{"compound": "Cl diffusion along the coincidence interface of Cu(111) with C-terminated 3C-SiC(-1-1-1)", "system": "coincidence-site match of 13:9 surface cells, θ = 13.9°, SiC strain -1.4%, -1.4%", "method": "RPBE", "remark": "the same calculation in r2SCAN missed its lab check; an idealized interface", "migration barrier of the pair of substitutional Cl and a vacancy on Cu sites (along [-101]) [eV]": 1.49, "migration barrier of the pair of substitutional Cl and a vacancy on Cu sites (along [1-21]) [eV]": 1.49}
{"compound": "interstitial H in amorphous In-W oxide (In:W = 14:1)", "system": "156-atom sample no. 2", "method": "DD-PBE0 + transition-state theory with r²SCAN prefactors", "remark": "a learned potential made the glass; the activation energy is too high, to judge by measurements on In-Ga-Zn oxides", "activation energy of the defect's diffusivity (charge +1, 100 to 400 °C) [eV]": 1.00, "log10 of the diffusivity's Arrhenius prefactor in cm²/s (charge +1, 100 to 400 °C)": -1.2}
{"compound": "the reaction Ni(tmeda)Cl2* → Ni(CH3N(CH3)CH2CHN(CH3)CH3)Cl2* + H* on Al/Ni-terminated NiAl(110) precovered with 3.0 CH3CH(CH2)CH3 per nm²", "system": "1.64 nm² cell, tmeda: tetramethylethylenediamine", "method": "harmonic transition-state theory on RPBE//rev-vdW-DF2", "remark": "the layer rearranges into a higher form than its reference, and a lower one may exist; may be too fast, as any rise to the separated fragments isn't counted; may be bound too weakly, as this method favours another spin", "log10 of the reaction probability per collision from the gas (300 °C, if the layer doesn't block it)": -42.6}
{"compound": "beta-Si3N4", "space_group": "No. 176", "system": "missing N atom adjacent to an O atom occupying a N lattice site, N sites: CN = 3 to Si, d_avg = 1.73 Å, and CN = 3 to Si, d_avg = 1.74 Å, M = 0 μB (q = +2), 1 μB (q = +1), metastable at q = +2", "method": "HISS", "remark": "one charge is never the lowest (negative U); the pair isn't bound at some charges", "mass-weighted displacement ΔQ between the charge states (+2/+1) [amu^½ Å]": 3.67, "largest displacement of an atom between the charge states (+2/+1) [Å]": 0.49}